First-principles data

At the r2SCAN level, Sc on Hf's site in Hf in P63/mmc (remark: not checked against measurements) shows a solution energy (against bulk Sc) of -0.10 eV.
According to r2SCAN+rVV10, the reaction H* + H* → H2(g) (recombinative desorption) at two bonded surface atoms (Ga-H and N-H) on otherwise clean (10-10) surface of GaN subjected to −1.5% strain in the surface plane (cell cross-section 1.28 nm² parallel to the surface) has a Bader charge of the reacting Ga atom at the transition state of 1.65 e and a Bader charge of the reacting N atom at the transition state of -1.61 e.